Simulation summary

ilmenite NiTiO3 / revTPSS / energy of formation: -2.1 eV per atom [experiment: formation enthalpy -1202.4 kJ/mol (298 K)]